Q: What does RPBE-D3//r²SCAN+rVV10 give for RuCpEt(CO)2 adsorbed on α-cristobalite SiO2(101) with 2.4 OSiMe3 and 2.4 OH per nm² (coverage 0.61 per nm², intact) (remark: not checked against measurements; one of several forms of this termination)?
A: The E_ads (negative for stable adsorption) is -0.51 eV.

Q: What does rev-vdW-DF2 give for ScBr3/Al3Sc(111) with mixed Al/Sc termination (remark: this method missed its lab check)?
A: The adsorption energy (negative values indicate binding) is -3.21 eV and the E_f [reference phases: Sc(s), HBr(g), H2(g)] is -7.59 eV.

Q: What does HSE06-D3//r²SCAN+rVV10 give for EtSH adsorbed on hydroxylated α-Al2O3(0001), with 15.3 bridging OH per nm² (coverage 0.73 per nm², intact) (remark: not checked against measurements)?
A: The E_ads (negative for stable adsorption) is -0.66 eV.

Q: What does RPA@PBEsol//r²SCAN+rVV10 give for hydroxylated anatase TiO2(001) (4.7 terminal OH per nm²) with adsorbed ZrCl4 (coverage 0.78 per nm², intact) (remark: not checked against measurements; the real surface's reconstruction is left out)?
A: The E_ads (negative for stable adsorption) is -1.83 eV.

Task: estimate the rev-vdW-DF2//r²SCAN+rVV10 result for hexafluoroacetylacetone (enol) adsorbed on fluorinated β-Ga2O3(010), with 2.9 terminal F and 8.7 bridging F per nm² (coverage 0.73 per nm², intact) (remark: not checked against measurements; the surface is metastable, as it has a lower form).
Answer: E_ads (negative for stable adsorption) -1.14 eV

Q: What does r²SCAN+rVV10//rev-vdW-DF2 give for O2 adsorbed on Si-terminated C54-TiSi2(111) (remark: the same calculation in rev-vdW-DF2 missed its lab check; some starts fell apart, so it may be short-lived)?
A: The adsorption energy (negative values indicate binding) is -2.33 eV and the formation energy relative to H2O(g) and H2(g) is 2.63 eV.

Q: What does rev-vdW-DF2 give for SiMe3(OMe) adsorbed on bare cubic TaN(100), distorted (coverage 0.65 per nm², intact) (remark: the same calculation in r2SCAN+rVV10 missed its lab check; the thin slab distorts; the surface is metastable, as it has a lower form; at best metastable, as a reacted form is lower in r2SCAN+rVV10)?
A: The E_ads (negative for stable adsorption) is -1.00 eV.

Task: estimate the RPBE//rev-vdW-DF2 result for H2 on Ni/Si-terminated NiSi(111) in the presence of preadsorbed silicon (2.6 × 10¹⁴ atoms/cm²) (1.16 nm² cell) (remark: the same calculation in rev-vdW-DF2 missed its lab check on clean surfaces).
Answer: adsorption energy (negative values indicate binding) 0.02 eV and adsorption energy relative to that on the clean surface (positive = destabilized) 0.00 eV

Q: What does rev-vdW-DF2//r²SCAN+rVV10 give for atomic Cl adsorbed on graphite(0001) (coverage 0.77 per nm²) (remark: not checked against measurements)?
A: The E_ads (negative for stable adsorption) is -1.03 eV and the adsorption energy per half Cl2 molecule consumed, free Cl2 as reference is 0.38 eV.

Q: What does vdW-DF2 give for MeNH2 adsorbed on bare RuAl(110) (coverage 1.00 per nm², intact) (remark: the same calculation in r2SCAN+rVV10 missed its lab check)?
A: The E_ads (negative for stable adsorption) is -0.93 eV.

Task: estimate the CCSD(T)-corrected RPA+rSE//r²SCAN+rVV10 result for BCl3/Si(100)-(2×1) with OH and H on opposite ends of each dimer and every OH on the same side of the row (coverage 0.85 per nm², intact) (remark: not checked against measurements; at best metastable, as a reacted form is lower in r2SCAN+rVV10).
Answer: E_ads (negative for stable adsorption) -1.09 eV

Q: What does r²SCAN+rVV10 give for SiMe3(NMe2) adsorbed on bare InP(110) (coverage 0.68 per nm², intact) (remark: this method missed its lab check)?
A: The E_ads (negative for stable adsorption) is -1.17 eV.

Task: estimate the r²SCAN+rVV10//rev-vdW-DF2 result for MoOI2 on the (110) surface of molybdenum precovered with 10.7 oxygen atoms per nm² (1.12 nm² cell) (remark: the same calculation in rev-vdW-DF2 missed its lab check on clean surfaces; the layer rearranges into a higher form than its reference, and a lower one may exist; an adsorbed state may be short-lived; the layer has a lower arrangement that the search missed).
Answer: adsorption energy (negative values indicate binding) -4.08 eV and adsorption energy relative to that on the clean surface (positive = destabilized) 2.45 eV

Task: estimate the RPBE//rev-vdW-DF2 result for CH3CH(CH3)NCH2/CoAl(110) with mixed Al/Co termination (remark: the same calculation in rev-vdW-DF2 missed its lab check).
Answer: adsorption energy (negative values indicate binding) -0.81 eV and formation energy w.r.t. CH4(g) + NH3(g) + H2(g) 3.93 eV

Task: estimate the rev-vdW-DF2 result for CH3CHO adsorbed on Ir(111) (remark: this method missed its lab check).
Answer: adsorption energy (negative values indicate binding) -0.92 eV and formation energy w.r.t. CH4(g) + H2O(g) + H2(g) 1.63 eV

Task: estimate the RPA+rSE@PBEsol//r²SCAN+rVV10 result for H2O on a free-standing WSe2 monolayer (coverage 0.66 per nm², intact) (remark: not checked against measurements; probably bound too strongly, as single excitations are large).
Answer: E_ads (negative for stable adsorption) -0.13 eV

Q: What does r²SCAN+rVV10//rev-vdW-DF2 give for Al(iPr-amd)(CH3)2 adsorbed on Cu(111) (iPr-amd: N,N'-diisopropylacetamidinate) (remark: the same calculation in rev-vdW-DF2 missed its lab check)?
A: The adsorption energy (negative values indicate binding) is -1.23 eV and the energy of formation from Al(s), CH4(g), NH3(g) and H2(g) is 6.42 eV.

Task: estimate the rev-vdW-DF2 result for Co(CO)3(NO)/TiN(100), clean surface (coverage 0.86 per nm², intact) (remark: the same calculation in r2SCAN+rVV10 missed its lab check; partly dissociated, with a bond stretched by over 18%).
Answer: E_ads (negative for stable adsorption) -1.93 eV

Q: What does HSE06-D3//r²SCAN+rVV10 give for H2O2 adsorbed on fluorinated monoclinic HfO2(-111), with 18.3 F per nm² (coverage 0.76 per nm², intact) (remark: not checked against measurements; the surface is metastable, as it has a lower form; a bond of the surface opens)?
A: The E_ads (negative for stable adsorption) is -0.98 eV.

Task: estimate the r²SCAN+rVV10//rev-vdW-DF2 result for N2O adsorbed on Ru(0001) in the presence of 1.3 preadsorbed ethylbenzene molecules per nm² (1.59 nm² cell, PhEt: ethylbenzene) (remark: the same calculation in rev-vdW-DF2 missed its lab check on clean surfaces).
Answer: adsorption energy (negative values indicate binding) -1.66 eV

Task: estimate the r²SCAN+rVV10 result for N2H4 adsorbed on bare AlN(10-10) (coverage 1.08 per nm², intact) (remark: not checked against measurements).
Answer: E_ads (negative for stable adsorption) -2.68 eV

Task: estimate the optB88-vdW//rev-vdW-DF2 result for Al(C2H5)3 adsorbed on the CO-precovered (6.4 nm⁻²), Al/Ni-terminated NiAl(110) surface (0.94 nm² cell) (remark: the same calculation in rev-vdW-DF2 missed its lab check on clean surfaces).
Answer: adsorption energy (negative values indicate binding) -1.00 eV

Q: What does vdW-DF2 give for benzaldehyde adsorbed on bare W(110) (coverage 0.88 per nm², intact) (remark: the same calculation in r2SCAN+rVV10 missed its lab check)?
A: The E_ads (negative for stable adsorption) is -1.88 eV.

Task: estimate the r²SCAN+rVV10 result for SiCl4 adsorbed on the bare a-InGaZnO4 surface (a = amorphous) (coverage 0.86 per nm², intact) (remark: not checked against measurements; one small patch, and a learned potential made the glass; at best metastable, as a reacted form is lower in r2SCAN+rVV10).
Answer: E_ads (negative for stable adsorption) -1.37 eV

Q: What does vdW-DF2 give for clean beta-phase Mo2N(001) substrate after CO adsorption (coverage 0.69 per nm², intact) (remark: the same calculation in r2SCAN+rVV10 missed its lab check; the surface is metastable, as it has a lower form)?
A: The E_ads (negative for stable adsorption) is -1.08 eV.

Q: What does rev-vdW-DF2//r²SCAN+rVV10 give for BF3 on the bare Y2O3(111) surface, bixbyite structure (coverage 0.52 per nm², intact) (remark: not checked against measurements)?
A: The E_ads (negative for stable adsorption) is -2.62 eV.

Q: What does ωB97M-V//r²SCAN+rVV10 give for O2/Ge(100)-(2×1) with OH and H on opposite ends of each dimer and every OH on the same side of the row (coverage 0.78 per nm², intact) (remark: not checked against measurements; at best metastable, as a reacted form is lower in r2SCAN+rVV10; a bond of the surface opens)?
A: The E_ads (negative for stable adsorption) is -0.64 eV.

Q: What does RPBE//rev-vdW-DF2 give for HF* on Rh(211) (remark: the same calculation in rev-vdW-DF2 missed its lab check)?
A: The adsorption energy (negative values indicate binding) is -0.09 eV.

Task: estimate the ωB97M-V//r²SCAN+rVV10 result for AlCl3/H/Si0.5Ge0.5(100)-(2×1) with 1 ML H, i.e. one H per surface dimer atom (coverage 0.82 per nm², intact) (remark: not checked against measurements; one random arrangement of the alloy; counts from the monomer, though the vapour can be largely dimers).
Answer: E_ads (negative for stable adsorption) -0.85 eV

Task: estimate the HSE06-D3//r²SCAN+rVV10 result for adsorption system of NH3 on hydroxylated ZrO2(001) (monoclinic phase), 7.5 bridging OH nm^-2 (coverage 0.93 per nm², intact) (remark: not checked against measurements).
Answer: E_ads (negative for stable adsorption) -1.06 eV